{"compound": "Os4PrP12", "space_group": "Im-3, no. 204", "method": "r2SCAN", "Pr-5d N(EF) per eV per Pr atom": 0.084, "Os-5d N(EF) per eV per Os atom": 0.33, "P-3p N(EF) per eV per P atom": 0.24}